At the DFT-PBE level, Al1 Ga5 P6 (P3m1) ((0001)-plane biaxial strain: +1%) shows an atomic volume of 21 Å3/atom.
According to MACE-MPA-0 (machine-learned potential), AgPt2YO4 (I4/mmm) has an atomic volume of 14 Å3/atom.